DFT results

## SnGe2CSi8 (Cm)
DFT-r2SCAN results
remark: doubtful: the cell and its end members may not have kept one structure
energy of mixing from SnGe3Si8 and SnC3Si8 in the P1 structure: 91.81 meV/atom

## ordered Sn0.5Ge0.5Si4C (Cm)
PET-OMat-S (machine-learned potential) results
remark: doubtful: the cell and its end members may not have kept one structure
energy of mixing from SnGe3Si8 and SnC3Si8 in the P1 structure: 149.9 meV/atom